Calculations on NaV2Br2Cl4 (space group Pnn2) with DFT-r2SCAN yield a formation energy of -1.6 eV per atom.
With DFT-r2SCAN, we obtain for LaCoAsO (space group P4/nmm) a formation energy of -2.0 eV per atom.
Experiment gives MnI2 (P-3m1) a formation enthalpy of -243 kJ/mol, or -0.84 eV/atom (298 K). With r2SCAN+rVV10, we obtain for MnI2 (space group Ibam) a formation energy of -0.8 eV per atom.
Calculations on PtSnBr6Cl2 (space group P1) with vdW-DF-cx yield a formation energy of -0.5 eV per atom.
Calculations on FeVO3 (space group Cmcm) with r2SCAN+U yield a formation energy of -2.1 eV per atom.
With DFT-r2SCAN, we obtain for Cs2HgI4 (space group P2_1/m) a formation energy of -1.2 eV per atom.
Calculations on KTlTi2S4 (space group R-3m) with DFT-r2SCAN yield a formation energy of -1.4 eV per atom.
With DFT-r2SCAN, we obtain for BaLaFe2O6 (space group R-3) a formation energy of -2.5 eV per atom.
With rev-vdW-DF2, we obtain for Na2PtTe (space group Cmcm) a formation energy of -0.6 eV per atom.
With DFT-HSE06, we obtain for LiCuB2Se4 (space group I-4) a formation energy of -0.4 eV per atom.
With DFT-r2SCAN, we obtain for TiFe4B8 (space group Immm) a formation energy of -0.3 eV per atom.
Calculations on CsLuHfO4 (space group P2_1/m) with DFT-r2SCAN yield a formation energy of -3.3 eV per atom.
Calculations on CaUIr2Ge6 (space group P4mm) with DFT-PBE yield a formation energy of -0.4 eV per atom.
With DFT-r2SCAN, we obtain for Mn3Ni8Al5 (space group Pm-3m) a formation energy of -0.5 eV per atom.
With DFT-r2SCAN, we obtain for NbSeBr (space group R3m) a formation energy of -1.1 eV per atom.
Calculations on ZrNi2Cu (space group Pmmn) with DFT-r2SCAN yield a formation energy of -0.3 eV per atom.